PBE+D3(BJ) run on Ga8Se7S [P3m1, no. 156], P = 0.5 GPa finished: change in cell volume = -1.617 %